- tetragonal NaLi₂AgI₄ in I4̄2m, (100) slab, 9.9 Å slab: PBEsol ionization potential 6.0 eV
- CsVSSe2 in P-1, (010) surface, 13.1 Å film: r2SCAN+rVV10 ionization potential 3.4 eV